amorphous In2O3, metal with a share of the trapped electrons at an O vacancy holding one H (charge -1; with two electrons trapped on metals) by HSE06 ΔSCF on r²SCAN geometries (remark: not checked against measurements; a learned potential made the glass; without the cell's charged background, about 0.2 eV higher per unit of positive charge; most sites may ionize in a larger cell; some sites aren't minima in HSE06; some sites include a lasting rearrangement of the glass; most sites are probably less stable than at charge +1) → core-level In 3d binding-energy shift (relative to its element's mean in the defect-free film, mean over 17 sites where that is In) -0.36 eV, core-level In 3d binding-energy shift (relative to its element's mean in the defect-free film, lowest of 17 sites where that is In) -0.84 eV, core-level In 3d binding-energy shift (relative to its element's mean in the defect-free film, highest of 17 sites where that is In) 0.05 eV, core-level In 3d binding-energy shift (relative to its element's mean in the defect-free film, mean over the 3 sites where it's bonded to 3 O) -0.43 eV, core-level In 3d binding-energy shift (relative to its element's mean in the defect-free film, mean over the 8 sites where it's bonded to 4 O) -0.41 eV, core-level In 3d binding-energy shift (relative to its element's mean in the defect-free film, mean over the 5 sites where it's bonded to 5 O) -0.28 eV
W on Ga's site near the interface of amorphous SiO2 on β-Ga2O3(-201), 2.6 Å into the β-Ga2O3 from interface 1 by TASK (remark: one site in one model; shallow levels aren't counted) → stable charge with the Fermi level at the VBM of β-Ga2O3 3 e, stable charge with the Fermi level at the CBM of β-Ga2O3 0.00 e
amorphous 2:1:3 indium-gallium-zinc oxide, Zn atom (neighbours O at 1.91, 1.92 and 2.09 Å; H at 1.67 Å; nearest metal Zn at 2.69 Å; 1.67 Å from the defect) at interstitial H (charge -1; as H on metal; nearest metals Zn at 1.7 Å, Zn at 1.7 Å, Zn at 2.5 Å, Zn at 2.7 Å and In at 3.0 Å) by r2SCAN meta-GGA (remark: such values missed their lab check; a learned potential made the glass; usually not the lowest form at this charge; includes a lasting rearrangement of the glass; the sign means little, as η is near 1) → quadrupole coupling C_Q of ⁶⁷Zn -25.0 MHz, field-gradient asymmetry η 0.92
the aqueous cleavage of the Si-H bond of Si(SiH3)(OH)2-H (a cluster model of silicon) by HF with H3O⁺, 3 further explicit waters, etchant at 1 mol/L, its parts already together, associative path by B3LYP-D4/C-PCM (remark: this method missed its lab check) → Gibbs energy rise at 25 °C (between the two points that set ωB97M-V's barrier) 76.1 kJ/mol